{"compound": "the reaction Ti(CH2)* → Ti* + CH2* on Si/Ti-terminated C54-TiSi2(131) (axes a < b < c)", "method": "harmonic transition-state theory on optB88-vdW//rev-vdW-DF2", "remark": "the same calculation in rev-vdW-DF2 missed its lab check on barriers", "log10 of the forward rate constant in s⁻¹ at 200 °C": 9.2, "log10 of the forward rate constant in s⁻¹ at 300 °C": 9.9, "log10 of the forward rate constant in s⁻¹ at 400 °C": 10.4, "base-10 logarithm of the per-site reverse rate constant in s⁻¹ at 300 °C and unit coverages": 9.0}
{"compound": "Au", "space_group": "No. 225", "system": "migration of the Re_Au–Va_Au pair, path: the lowest for long-range travel", "method": "DFT (PBEsol)", "remark": "this method missed its lab check", "lowest principal component of the activation elastic dipole tensor, transition state minus the orientation average of the ground state (positive if the crystal expands) [eV]": 1.4, "second-largest eigenvalue of the migration dipole tensor P_sad − ⟨P_gs⟩, ground state averaged over its orientations, positive sign for dilation [eV]": 3.6, "ΔP_max, largest principal elastic dipole of the transition state after subtracting the orientation-averaged ground-state dipole (positive for dilatation of the crystal) [eV]": 9.9}